{"formula": "[Co(C3H4N2)2(H2O)4]³⁺ in aqueous solution", "case": "octahedral, singlet, ligand bound by 2 ring N, protonated at ring N ×2; ligand, in any protonation state: pyrazole", "xc": "B3LYP-D4/C-PCM with 12 explicit outer waters", "mean coordination bond length ⟨Co–N(ring)⟩ [Å]": 1.921, "mean cobalt–oxygen distance for inner-sphere water ligands [Å]": 1.921, "number of H-bonds donated by the solute to the outer waters": 9, "number of H-bonds accepted from outer-shell waters": 0.00}